Simulation summary

Ba2Mg3In4Ga (P-4m2, tetragonal) by r2SCAN meta-GGA → Ba 5p PDOS per atom integrated over occupied states 6.0, centroid of the occupied Ba 5p PDOS (E_F = 0) -13.81 eV, In 5s PDOS per atom integrated over occupied states 1.4, centroid of the occupied In 5s PDOS (E_F = 0) -5.32 eV, In 5p PDOS per atom integrated over occupied states 2.9, centroid of the occupied In 5p PDOS (E_F = 0) -1.82 eV